* wurtzite BeS: MACE-MPA-0+D3(BJ) (machine-learned potential) enthalpy of formation -1.1 eV per atom [experiment: BeS (F-43m): formation enthalpy = -55.8 kcal/mol, or -1.21 eV/atom (298 K)]
* InAlAsBi in Pmm2, shear strain of +2.4% between the [010] and [001] directions: DFT-PBEsol E_strained − E_unstrained 1.496 meV atom⁻¹, τ_shear 0.687 GPa
* YNbCoAu intermetallic in Amm2, at 3 GPa: MACE-MPA-0 (machine-learned potential) V/N 19 A^3/atom
* manganese arsenide (MnAs) in Pnma, -1.5% isotropic strain within the (001) plane: PET-OMat-S (machine-learned potential) E_strained − E_unstrained 4.706 meV atom⁻¹, average in-plane stress (tensile positive) -3.694 GPa
* D019 V3Sn: DFT (r2SCAN) enthalpy of formation -0.1 eV per atom [experiment: V3Sn (cubic, Pm-3n): formation enthalpy = -66.9 kJ/mol (298 K)]
* tantalum titanium nitride (TaTi2N3) in R32: DFT (r2SCAN) enthalpy of formation -1.5 eV per atom
* spinel CdIn2O4: MACE-MPA-0+D3(BJ) (machine-learned potential) enthalpy of formation -1.7 eV per atom
* CaMn2Sb2 in P-3m1: DFT-PBEsol V/N 24 A^3/atom
* thallium calcium bromide (TlCaBr3) in Pm-3m: DFT (r2SCAN) conduction-band effective mass 0.48 m0
* iron cobalt boride (FeCoB2) in P21/m, shear strain of +2.4% between the [100] and [010] directions: DFT-PBEsol density of electronic states g(E) within roughly 0.2 eV on either side of the Fermi level 0.666 states/eV per atom, spin polarisation near the Fermi level -67.10 %, largest single-site spin moment (m_max) 0.978 μB, E_strained − E_unstrained 2.675 meV atom⁻¹, τ_shear 4.735 GPa
* Pb2NiWO6 in Fm-3m, +1% uniaxial strain along [001]: DFT (r2SCAN) V/N 13 A^3/atom
* tantalum niobium carbide (TaNb2C3) in Immm, -3.6% isotropic strain within the (100) plane: DFT-PBE calculated bandgap energy 0.0 eV